Computed values

crystal & space group & method & result \\
\hline
Pb2Ti12W6N21 & P-3 & r2SCAN meta-GGA & volume 11.4 Å³ per atom \\
Au$_{4}$HfPd$_{2}$Zr (101) & P2/c, monoclinic & r2SCAN meta-GGA & surface energy 1.46 J/m² \\
CdGaNO & Pca2$_{1}$, orthorhombic & r2SCAN meta-GGA & volume 13.4 Å³ per atom \\
GeNi$_{3}$Sn & P$\bar{6}$m2, hexagonal & r2SCAN meta-GGA & density 8.81 g/cm³; energy above competing phases -1 meV/atom; cohesive energy 4.47 eV/atom; states at Fermi level 0.48 per eV per atom \\